First-principles data

Task: estimate the PBEsol result for the band of the skeletal bend at Ru bonded to six C and N (mixed with the skeletal bend at C bonded to O and Ru; skeletal bend at CH bonded to two C and Ru; one mode per cell) at the reacting site after the step Ru(chd)(CO)3 → Ru(chd)(CO)2* + CO (chd = 1,3-cyclohexadiene) on β-Si3N4(0001) with 6.0 NH2 and 6.0 NH per nm² (1.5 nm² cell) (remark: not checked against measurements; the product may have lower forms; less sure, as it couples to atoms that were held).
Answer: IIR per cell (E ⊥ surface) 17 km/mol

Task: estimate the ωB97X-D3(BJ) result for the bimolecular gas-phase abstraction step CH3 + Si(CH3)4 → CH4 + Si(CH2)(CH3)3.
Answer: d(C–H) of the new bond in the second product 1.10 Å, C–H Mayer bond order in the second product (new bond) 1.00 and net charge on C in the second product from Hirshfeld population analysis -0.17 e

Q: What does rev-vdW-DF2//r²SCAN+rVV10 give for GaN(0001) with every outermost Ga singly capped (OH:H2O = 3:1), after adsorptive uptake of 7.6 HCl nm⁻² (cell area 1.05 nm²) (remark: a rebuilt layer, which a real surface needn't reach; the polar slab has an unscreened field; the starting surface has a lower form)?
A: The change in vacuum level on surface modification, aligned to the potential in the slab interior is 1.20 eV.

Task: estimate the harmonic transition-state theory on RPBE//rev-vdW-DF2 result for the elementary step SiH2OC(CH3)(CHC(CH3)(O))(ads) → acac(ads) + SiH2(ads) on the Rh(100) surface (acac: acetylacetonate) (remark: the saddle is mainly another motion than the bond's breaking; a reactant or product has no intact minimum; further bonds break past the saddle).
Answer: log10(k1/s⁻¹), forward step, T = 200 °C 11.9, log10(k1/s⁻¹), forward step, T = 300 °C 12.0 and log10(k1/s⁻¹), forward step, T = 400 °C 12.1

Task: estimate the r²SCAN+rVV10 result for one Ne atom in amorphous-phase La2Si2O7 (at rest in the lowest-energy site of one cell, centered 2.55 Å from the nearest atom of the pristine glass, shortest contact Ne–O 2.59 Å) (remark: a learned potential made the glass).
Answer: highest harmonic vibrational wavenumber of the guest in the rigid glass 190 cm^-1, 2nd highest harmonic vibrational wavenumber of the guest in the rigid glass 150 cm^-1 and ω_harm of the guest (3rd highest mode, fixed host) 120 cm^-1

Task: estimate the r²SCAN+rVV10 result for the reaction O-H* + GeF4 → O-GeF3* + HF (first ligand exchange) on hydroxylated monoclinic HfO2(-111), with 2.3 terminal OH and 2.3 bridging OH per nm² (1.31 nm² cell) (remark: other bonds change too).
Answer: vibrational zero-point contribution to the energy barrier from the adsorbed state -0.03 eV and zero-point correction to the adsorption energy of the unreacted molecule 0.06 eV

Task: estimate the r²SCAN result for an excess Mn atom in non-crystalline HfSiO4 (in the +1 charge state, mean over the most stable site of each cell) (remark: this method missed its lab check; a learned potential made the glass; charge or spin leaves the guest in some cells).
Answer: NN distance around Mn 1.97 Å

Q: What does r²SCAN with semicore states give for a Zn atom (bonded to 4 O at 1.94 to 1.97 Å) in amorphous In-Ga-Zn oxide (In:Ga:Zn = 2:1:3) (defect-free, quenched sample 6) (remark: such values missed their lab check; a learned potential made the glass)?
A: The C_Q (e²qQ/h) of ⁶⁷Zn is 18.9 MHz.

Q: What does r²SCAN give for rhodium impurity atoms dissolved in NiSi2 (nickel disilicide) (#225) (element-rich limits at μi = μi(pure element) or where a vacancy formation energy reaches zero, other compounds neglected) (remark: this method missed its lab check; this route is in doubt)?
A: The equilibrium activation energy for diffusion by the Ni vacancy mechanism, relative to its most stable site (Ni-rich limit) is 6.04 eV and the activation energy for Ni-vacancy-mediated diffusion at equilibrium under Si-rich conditions, referenced to the most stable site is 5.64 eV.

Q: What does ωB97M-V/SMD//B3LYP-D4 give for the aqueous cleavage of the Ti-O bond of Ti(OH)3-OTi(OH)3 (a cluster model of TiO2) by H3PO4 (1 further explicit water, etchant at 1 mol/L, a path on which the metal first binds the new group) (remark: this method missed its lab check; includes the metal's uptake of water; the metal may hold too few waters; forms with a further bridge, which can be much lower, were left out)?
A: The third-intermediate free energy relative to infinitely separated reactants (non-water ligand added to the metal, bond still intact, T = 25 °C) is -14.4 kJ/mol and the G(product complex) − G(separated reactants) at 25 °C is 4.0 kJ/mol.

Task: estimate the LAK on r²SCAN geometries result for an O atom (bonded to 2 In, 1 Ga and 1 Zn; 3.35 Å from the defect) at interstitial H (charge +1; as a hydroxyl; nearest metals Ga at 2.7 Å, Ga at 2.7 Å, In at 2.8 Å, In at 2.8 Å and In at 3.0 Å) in amorphous phase of In-Ga-Zn-O with 4:1:1 cation stoichiometry (remark: such values missed their lab check; a learned potential made the glass).
Answer: NQCC C_Q for ¹⁷O 1.96 MHz

Q: What does r²SCAN+rVV10 give for the added Zn atom (originally bonded to 5 F) carrying 1 Me2amd (the surface has 1 F fewer; Me2amd = N,N'-dimethylacetamidinate) on ZnF2(110) slab with one more ZnF2 unit (cell area 1.65 nm²)?
A: The atomic charge of Zn from Bader analysis is 1.39 e, the combined Bader charge of the ligands is -0.37 e, the outward shift of the Zn atom is -0.04 Å, the shortest Zn–surface bond length is 1.92 Å and the Nb(Zn–surface), remaining is 4.

Q: What does RPBE//r²SCAN+rVV10 give for the reaction HF(g) → HF(surface, split or whole) on rearranged form of fluorinated α-Al2O3(1-102), with terminal F and bridging F, after adsorbing 4.9 HF per nm² (cell area 1.22 nm²) (remark: not checked against measurements; a rebuilt layer, which a real surface needn't reach)?
A: The average reaction energy from zero to this coverage is -0.82 eV and the average ΔE of reaction over the coverage range from 3.3 per nm² to the present coverage is -0.55 eV.

Task: estimate the RPBE-D3//r²SCAN+rVV10 result for Ti(NMe2)4 adsorbed on fluorinated β-Ga2O3(010), with 2.9 terminal F and 8.7 bridging F per nm² (0.73 intact molecules per nm²) (remark: not checked against measurements; the surface is metastable, as it has a lower form).
Answer: energy of adsorption, negative when adsorption is favorable -2.85 eV

Q: What does HSE06 ΔSCF on r²SCAN geometries give for an O atom (neighbours Ga at 1.87 Å (which has 5 O), In at 2.09 Å (5 O), In at 2.12 Å (5 O); 2.28 Å from the defect) at an O vacancy (charge +2; the missing O was bonded to 2 In and 2 Ga; nearest metals Ga at 2.0 Å, Ga at 2.1 Å, In at 2.4 Å, In at 2.5 Å and Ga at 3.2 Å) in amorphous In-Ga oxide (In:Ga = 1:1) (remark: not checked against measurements; a learned potential made the glass; without the cell's charged background, about 0.2 eV higher per unit of positive charge)?
A: The O 1s XPS binding energy shift vs. the mean over O atoms in the defect-free film is -0.16 eV.

Task: estimate the r²SCAN result for an O atom (bonded to 2 Ga and 1 Zn; 3.68 Å from the defect) at an O vacancy holding two H (charge +2; as one H on metal and a hydroxyl; the missing O was bonded to 1 In, 1 Ga and 1 Zn; nearest metals Zn at 1.9 Å, Ga at 2.1 Å, In at 2.9 Å, Ga at 3.3 Å and Ga at 3.3 Å) in amorphous phase of In-Ga-Zn-O with 1:2:1 cation stoichiometry (remark: not checked against measurements; a learned potential made the glass; without the cell's charged background, about 0.2 eV higher per unit of positive charge; with the core hole its sign may differ).
Answer: initial-state O 1s binding energy relative to the average for oxygen in the defect-free film 0.04 eV and defect-induced initial-state shift in the O 1s binding energy of the same atom 0.36 eV

Q: What does PBEsol give for Mg,W-codoped polar orthorhombic HfO2 (Pca2₁) with 3.12% Mg and 3.12% W on the cation sites (at zero stress, single quasirandom Hf30MgWO64 supercell without domain walls, tensor axes: 1 long axis, 3 along P (P = 0 in fluorite)) (remark: not checked against measurements)?
A: The second-order elastic constant C11 is 366 GPa, the second-order elastic constant C22 is 386 GPa, the second-order elastic constant C33 is 378 GPa, the second-order elastic constant C23 is 126 GPa, the second-order elastic constant C13 is 109 GPa and the second-order elastic constant C12 is 142 GPa.

Task: estimate the LDA result for rocksalt-structured AlN with 8.33% of its cation sites taken by B and 8.33% by Y (zero external stress, random alloy modelled by one Al40B4Y4N48 SQS) (remark: the same calculation in r2SCAN+rVV10 missed its lab check).
Answer: E − Ewz 253.6 meV per formula unit

Task: estimate the rev-vdW-DF2 on r²SCAN+rVV10 geometries result for the reaction Ge-O + HBr → Ge-Br + H-O of one molecule with one Ge-O bond in amorphous-phase GeO2 (a single typical 1.75 Å bond between the attacked Ge (bound to 4 O) and the leaving O (bound to 2 Ge, bond angle 135°)) (remark: the same calculation in r2SCAN+rVV10 missed its lab check on reaction energies; a learned potential made the glass; the attacked bond doesn't fully break).
Answer: product-state energy with the free molecule plus empty glass as the zero of energy (negative = more stable) 0.26 eV

Task: estimate the HSE06 on r²SCAN geometries result for an O atom (bonded to 1 In and 2 Ga; 2.75 Å from the defect) at interstitial H (charge +1; as a hydroxyl; nearest metals Ga at 2.2 Å, Ga at 2.5 Å, In at 2.6 Å, Ga at 2.8 Å and Ga at 3.0 Å) in a-In-Ga-O (cation ratio In:Ga = 1:5) (remark: such values missed their lab check; a learned potential made the glass).
Answer: NQCC C_Q for ¹⁷O -1.60 MHz

Q: What does HSE06 ΔSCF on r²SCAN+rVV10 geometries give for an O atom (in CH2O; bonded to C, and to Si of the surface) of reacted HCHO (inserted into a surface Si-Si bond) on (OH + H)/Si(100)-(2×1) (one pair per dimer, all OH on one side of the row) (surface concentration Γ = 0.85 nm⁻²) (remark: the surface is metastable, as it has a lower form; other products may be lower)?
A: The binding energy Eb of the oxygen 1s level with respect to the vacuum level of the surface without adsorbates (calibrated to one measured line) is 536.23 eV.

Q: What does HSE06 give for P on Si's site next to Sn on Si's site in alpha-quartz SiO2 (P3221) (charge 0, spin 1/2, about C1 symmetry)?
A: The net unpaired spin on all oxygen atoms combined is 0.51 electrons, the net unpaired spin on all phosphorus atoms combined is 0.01 electrons, the net unpaired spin on all silicon atoms combined is 0.01 electrons and the net unpaired spin on all tin atoms combined is 0.48 electrons.

Task: estimate the r²SCAN+rVV10 result for wurtzite ZnO containing 25 at.% cadmium relative to total cations (film orientation (0001), biaxial strain 0%, one Zn36Cd12O48 SQS, switching path: uniform, via layered hexagonal).
Answer: mean anion displacement between the two polarization states, relative to the cations 1.247 Å and Z* of an anion averaged over its travel -2.00 e

Task: estimate the HSE06 result for an O vacancy with Mg in place of Hf beside it near the interface of amorphous HfO2 on amorphous SiO2 (a-HfO2 side of interface 1, d = 1.2 Å) (remark: one site in one model; the glass itself may hold the carrier; a nearby site is lower; a lower state of another sort isn't counted; this method missed its lab check).
Answer: thermodynamic transition level ε(0/-2) relative to the valence band maximum of amorphous HfO2 4.90 eV

Q: What does HSE06 on r²SCAN+rVV10 geometries give for rocksalt-structured GaN with 12.5% of its cation sites taken by Li and 25% by Hf (zero external stress, random alloy modelled by one Ga30Hf12Li6N48 SQS) (remark: this method missed its lab check)?
A: The computed band gap Eg (counting any defect levels) is 2.72 eV.

Q: What does r²SCAN+rVV10 give for a C atom (bonded to 3 H and Si; one of 3 alike) of intact adsorbed trimethyl(pyrrolidino)silane on hydroxylated anatase TiO2(001), with 4.7 terminal OH per nm² (coverage 0.78 per nm²) (remark: the real surface's full reconstruction is left out; at best metastable, as a reacted form is lower)?
A: The length of the C–H bond is 1.09 Å, the length of the C–Si bond is 1.86 Å and the z coordinate relative to the highest non-hydrogen atom of the slab without adsorbate is 1.6 Å.

Task: estimate the PBEsol on HSE06 geometries result for the N_O–N_O center in HfZrO4 (HZO) (#7) (polar orthorhombic phase, Hf and Zr in alternate (001) planes, charge +3, spin 1/2, on the O site with 2 Hf and 1 Zr at a mean 2.11 Å and the O site with 2 Hf and 2 Zr at a mean 2.19 Å, about C1 symmetry, nucleus: Hf with 6 O at 1.96 to 2.35 Å and 2 N at 2.21 to 2.70 Å, 2.7 Å from the atom with the most spin) (remark: the isotropic part lacks core polarization).
Answer: ¹⁷⁷Hf isotropic hyperfine parameter a_iso 67.2 MHz and dipolar ¹⁷⁷Hf hyperfine coupling constant T (A∥ = a_iso + 2T) 6.85 MHz

Q: What does LAK on r²SCAN geometries give for In2O3 (Ia-3) with P on 3.12% of the In sites (9.5×10²⁰ cm⁻³) (periodic array of neutral dopants, site beside 6 O, at the undoped r2SCAN lattice, site symmetry 2, no spin-orbit coupling) (remark: the same calculation in HSE06 missed its lab check)?
A: The Fermi level relative to the valence band maximum is 3.466 eV, the upward shift of the absorption onset energy is 1.579 eV, the m*_opt (electrons) is 0.472 mₑ and the bare plasma frequency ωp is 2.36 eV.

Q: What does r²SCAN give for the Co_Ti substitutional defect at the coherent heterointerface of C54 TiSi2(001) and α-quartz SiO2(0001) (O-terminated) (substituting for Ti 1.8 Å from the interface plane, 1 solute per 0.59 nm², 1:1 surface-cell match, 0.1° rotation, SiO2 strained -2.9% and -3.4%, a < b < c setting) (remark: not checked against measurements; an idealized interface, with no sites tried inside the SiO2)?
A: The energy of the segregated solute minus that of the solute on a substitutional site in bulk TiSi2 is -0.90 eV.

Task: estimate the HSE06 result for C_Si near the nitrided SiO2/4H-SiC(11-20) heterointerface (0.9 Å into the 4H-SiC from interface 1, at a site bonded to 1 C + 2 N + 1 O) (remark: one site in one model; this method missed its lab check).
Answer: isotropic C-13 HFC of the atom with the most spin, q = +1 79.2 MHz

Task: estimate the optB88-vdW//rev-vdW-DF2 result for H abstraction from HCOOH* forming COOH* and H* on Mo(321) functionalized with 1.8 acac per nm² (1.67 nm² cell, acac: acetylacetonate) (remark: the same calculation in rev-vdW-DF2 missed its lab check on clean surfaces' barriers; the layer has a lower arrangement that the search missed; any barrier to entering the layer is left out).
Answer: Ea,app (from the gas-phase reactant) -1.49 eV

Q: What does PBEsol give for the band of the Hf-Cl stretch of Cl bonded to Hf and W (mixed with the W-O stretch of O bonded to Hf and two W; one mode per cell) at the reacting site after the step HfCl4 → HfCl3* + Cl* on W(110) covered by half a monolayer of O in 3-fold hollow sites with (2×1) periodicity (simulation cell of 1.1 nm²) (remark: the product may have lower forms)?
A: The average bond length for the stretching mode is 2.430 Å.